Simulation summary

When F on the O site in α-quartz silica [P3221, no. 154] (spin-polarized, total moment 0 μB at charge state +1 and 1 μB at charge state 0) is calculated with DD-r2SCAN (remark: one charge is never the lowest (negative U); one vibration describes it poorly; such values missed their lab check), the dimensionless Huang–Rhys coupling constant S for the defect relaxing in charge state +1 from its charge 0 geometry is 55, the effective phonon energy at charge +1, +1/0 configuration coordinate is 59 meV, the effective phonon energy at charge 0, +1/0 configuration coordinate is 44 meV and the full width at half maximum of the emission band at 0 K for hole capture at charge 0 is 0.69 eV. We ran r²SCAN on P on the O site in m-hafnium oxide (O site with 3 Hf ligands, mean bond length 2.08 Å, net spin moment 1 μB when the charge is +6 and 0 μB when it is +5, metastable geometry at charge +5) (remark: it has rearranged away from the named sites; one charge is never the lowest (negative U); an unsure charge correction; one vibration describes it poorly; from an extrapolated curve; such values missed their lab check) and found that its dimensionless Huang–Rhys coupling constant S for the defect relaxing in charge state +6 from its charge +5 geometry is 45. We ran HSE on a complex of an O monovacancy and Ga on the Zn site in IGZO [P2/m, no. 10] (with an ordered cation distribution, O site with local environment 3 In + 1 Zn, mean neighbour distance 2.12 Å, net spin moment 1 μB when the charge is +2 and 0 μB when it is +1, in a metastable geometry when it is +1) (remark: one charge is never the lowest (negative U); the pair isn't bound at some charges; one vibration describes it poorly; such values missed their lab check) and found that its dimensionless Huang–Rhys coupling constant S for the defect relaxing in charge state +2 from its charge +1 geometry is 47, its effective phonon energy at charge +2, +2/+1 configuration coordinate is 29 meV, its dimensionless Huang–Rhys coupling constant S for the defect relaxing in charge state +1 from its charge +2 geometry is 36, its effective phonon energy at charge +1, +2/+1 configuration coordinate is 23 meV and its full width at half maximum of the emission band at 0 K for hole capture at charge +1 is 0.41 eV. When As on Si's site in β-Si3N4 [P63/m] (net spin 1 μB at charge 0 and 0 μB at charge -1, in a metastable form at charge -1) is calculated with HISS (remark: one charge is never the lowest (negative U); one vibration describes it poorly; such values missed their lab check), the dimensionless Huang–Rhys coupling constant S for the defect relaxing in charge state 0 from its charge -1 geometry is 36, the effective phonon energy at charge 0, 0/-1 configuration coordinate is 39 meV, the dimensionless Huang–Rhys coupling constant S for the defect relaxing in charge state -1 from its charge 0 geometry is 36, the effective phonon energy at charge -1, 0/-1 configuration coordinate is 36 meV, the PL band width W(0 K) for electron capture by the 0 state is 0.49 eV and the full width at half maximum of the emission band at 0 K for hole capture at charge -1 is 0.58 eV. When As on N's site next to a vacancy of Ga in wurtzite GaN [P63mc] (net spin 1 μB at charge 0 and 0 μB at charge -1) is calculated with HSE (remark: the same atoms are lower as another defect; it has rearranged away from the named sites; one vibration describes it poorly; one charge is never the lowest (negative U); such values missed their lab check), the dimensionless Huang–Rhys coupling constant S for the defect relaxing in charge state 0 from its charge -1 geometry is 65, the effective phonon energy at charge 0, 0/-1 configuration coordinate is 24 meV, the dimensionless Huang–Rhys coupling constant S for the defect relaxing in charge state -1 from its charge 0 geometry is 37, the effective phonon energy at charge -1, 0/-1 configuration coordinate is 21 meV and the full width at half maximum of the emission band at 0 K for hole capture at charge -1 is 0.30 eV. We ran DD-r2SCAN on interstitial Ru in α-alumina (spin-polarized, total moment 2 μB at charge state 0 and 1 μB at charge state -1) (remark: the spin is unsure; a lower electronic state was found; one charge is never the lowest (negative U); one vibration describes it poorly; from an extrapolated curve; such values missed their lab check) and found that its dimensionless Huang–Rhys coupling constant S for the defect relaxing in charge state -1 from its charge 0 geometry is 110. When a vacancy of O in β-Ga2O3 [C2/m] (on the O site with 3 Ga neighbours at a mean 1.91 Å, net spin 0 μB at charge +2 and 1 μB at charge +1, in a metastable form at charge +2) is calculated with HISS (remark: one charge is never the lowest (negative U); one vibration describes it poorly; from an extrapolated curve; such values missed their lab check), the dimensionless Huang–Rhys coupling constant S for the defect relaxing in charge state +1 from its charge +2 geometry is 79. When a complex of interstitial H and an O monovacancy in zinc oxide (M_tot = 0 μ_B at q = +3, M_tot = 1 μ_B at q = +2, metastable state at q = +3) is calculated with HISS (remark: one charge is never the lowest (negative U); the pair isn't bound at some charges; one vibration describes it poorly; from an extrapolated curve; such values missed their lab check), the dimensionless Huang–Rhys coupling constant S for the defect relaxing in charge state +2 from its charge +3 geometry is 61. We ran HSE on Sb on Si's site next to a vacancy of Si in diamond cubic Si [Fd-3m] (net spin 1 μB at charge 0 and 0 μB at charge -1, in a metastable form at charge 0) (remark: the spin is unsure; may be a broken-symmetry spin state; it has rearranged away from the named sites; a lower electronic state was found; one vibration describes it poorly; such values missed their lab check) and found that its dimensionless Huang–Rhys coupling constant S for the defect relaxing in charge state 0 from its charge -1 geometry is 23, its effective phonon energy at charge 0, 0/-1 configuration coordinate is 10 meV, its dimensionless Huang–Rhys coupling constant S for the defect relaxing in charge state -1 from its charge 0 geometry is 33 and its effective phonon energy at charge -1, 0/-1 configuration coordinate is 15 meV.